Q: What does r2SCAN give for body-centered cubic Li?
A: The mean Bader charge (Li) is 0.83 e.

Q: What does r2SCAN give for Ni12SnB5 (Immm)?
A: The mean Bader basin volume (Ni) is 10.3 Å³, the mean Bader basin volume (Sn) is 14.6 Å³ and the mean Bader basin volume (B) is 7.0 Å³.

Task: estimate the r2SCAN result for LaCu2SnN (Cmcm).
Answer: electrons per atom (filled shells, Sn 5s) 1.5, band centre from the Fermi level (filled shells, Sn 5s) -7.47 eV, electrons per atom (filled shells, Sn 5p) 3.0, band centre from the Fermi level (filled shells, Sn 5p) -2.74 eV, electrons per atom (filled shells, N 2p) 4.1 and band centre from the Fermi level (filled shells, N 2p) -3.14 eV

Task: estimate the r2SCAN result for Y2Sc2Ga2O (I4/mmm).
Answer: elastic constant (C11) 186 GPa, elastic constant (C12) 58.8 GPa, elastic constant (C13) 36.9 GPa, elastic constant (C33) 153 GPa, elastic constant (C44) 53.1 GPa and elastic constant (C66) 86.6 GPa

Q: What does HSE06 give for C13H14N2O2 (P-1)?
A: The calculated band gap is 4.4 eV.

Task: estimate the r2SCAN result for Ba2Fe2Si2C (C2/m).
Answer: plasma frequency 2.29 eV, rms Fermi velocity 2.89 ×10⁵ m/s, resistivity times mean free path 29.3 ×10⁻¹⁶ Ω m², lowest plasma frequency 1.08 eV, highest plasma frequency 3.19 eV and resistivity times mean free path along best axis 16.3 ×10⁻¹⁶ Ω m²

Task: estimate the r2SCAN result for Na2Sr(CO3)2 (R-3).
Answer: field gradient Vzz (Na) -0.07 ×10²¹ V/m², field gradient's asymmetry (Na) 0.00, quadrupole coupling size (Na) 0.177 MHz, highest NQR line (Na) 0.088 MHz, field gradient Vzz (Sr) -8.26 ×10²¹ V/m² and field gradient's asymmetry (Sr) 0.00

Task: estimate the r2SCAN result for CoIrZnGe (F-43m).
Answer: mean Bader basin volume (Co) 11.1 Å³, mean Bader basin volume (Ir) 18.5 Å³, mean Bader basin volume (Zn) 10.0 Å³ and mean Bader basin volume (Ge) 12.4 Å³

Task: estimate the r2SCAN result for Tm2CdS4 thiospinel.
Answer: formation energy -2.0 eV/atom

Q: What does r2SCAN+rVV10 give for KAgZnSe2 (Cmme)?
A: The volume is 26 Å³/atom.

Task: estimate the r2SCAN result for TiPd8Zn2 (Immm).
Answer: interband ε2 (0.5 eV) 77, interband ε2 (0.75 eV) 52, interband ε2 (1 eV) 35, interband ε2 (1.25 eV) 34, interband ε2 (1.5 eV) 34 and interband ε2 (2 eV) 31

Task: estimate the r2SCAN+rVV10 result for Sr4Bi2S (I4/mmm).
Answer: electrons per atom (filled shells, Bi 6s) 1.8, band centre from the valence band top (filled shells, Bi 6s) -9.73 eV, electrons per atom (filled shells, Bi 6p) 4.9, band centre from the valence band top (filled shells, Bi 6p) -1.18 eV, electrons per atom (filled shells, S 3p) 5.4 and band centre from the valence band top (filled shells, S 3p) -3.82 eV

Q: What does r2SCAN+rVV10 give for Cs3Tl3CuBr8 (C2/m)?
A: The formation energy is -1.2 eV/atom.

Q: What does r2SCAN+rVV10 give for Ca2PdGa (R3m)?
A: The interband ε2 (0.5 eV) is 86, the interband ε2 (0.75 eV) is 25, the interband ε2 (1 eV) is 14, the interband ε2 (1.25 eV) is 16, the interband ε2 (1.5 eV) is 8.7 and the interband ε2 (2 eV) is 5.1.

Task: estimate the r2SCAN result for ordered Ta0.8Nb0.2Ru (P4/mmm).
Answer: wavelength (dip in reflectance) 660 nm and reflectance (dip in reflectance) 51 %

Q: What does r2SCAN give for AcAg3Sc4O12 (Im-3)?
A: The volume is 12 Å³/atom.